First-principles data

Within PBE, FeCoB<sub>2</sub> (Pmc2<sub>1</sub>) (+2.4% [001] uniaxial strain) is found to have a longest Co bond length in the first coordination shell of 2.153 Å and a mean ε<sub>trans</sub> of -0.729 %.
IrCo<sub>3</sub> (Cmc2<sub>1</sub>) (under biaxial strain of +0.8% in the (001) plane) was studied in PBE, where its longest Co bond length in the first coordination shell equals 2.628 Å and its strain perpendicular to the (001) plane equals -0.539 %.
Within PBEsol, MnFeCoNi (Pmm2) (under biaxial strain of -1.6% in the (001) plane) is found to have a longest Co bond length in the first coordination shell of 2.503 Å and a strain perpendicular to the (001) plane of 1.015 %.
MnCoPdNi (Pmmm) was studied in PBEsol, where its longest Co bond length in the first coordination shell equals 2.578 Å.
Within PBEsol, Mn<sub>2</sub>CoNi (P2/m) (under biaxial strain of +1.2% in the (001) plane) is found to have a longest Co bond length in the first coordination shell of 2.452 Å and a strain perpendicular to the (001) plane of -0.575 %.
Fe3CoPd4Ni4 (Pmm2) (-1.6% biaxial strain in the (001) plane) was studied in PBEsol, where its longest Co bond length in the first coordination shell equals 2.567 Å and its strain perpendicular to the (001) plane equals 1.705 %.
Within LDA, Fe<sub>3</sub>Co (Cmmm) is found to have a longest Co bond length in the first coordination shell of 2.383 Å.
Na<sub>2</sub>CoSnO<sub>4</sub> (C2/m) (under biaxial strain of +2% in the (001) plane) was studied in r2SCAN, where its longest Co bond length in the first coordination shell equals 2.181 Å and its strain perpendicular to the (001) plane equals -1.208 %.
Within PBEsol, YMnCo (Imma) is found to have a longest Co bond length in the first coordination shell of 2.981 Å.
Within PBEsol, HfWCo (Fmmm) is found to have a longest Co bond length in the first coordination shell of 2.604 Å.
Within PBE, Ce2CoAgIn (Pmc2_1) is found to have a longest Co bond length in the first coordination shell of 2.862 Å.
Within PBE, Co<sub>3</sub>Ni<sub>5</sub>Si<sub>8</sub> (Pm) (+2% [001] uniaxial strain) is found to have a longest Co bond length in the first coordination shell of 2.767 Å and a mean ε<sub>trans</sub> of -0.737 %.